With PW91, we obtain for rhombohedral ordered La2Hf1.5Ti0.5O7 [R-3m, no. 166] an E_mix (ref. La2Ti2O7 and La2Hf2O7, both Fd-3m) of 2.363 meV/atom.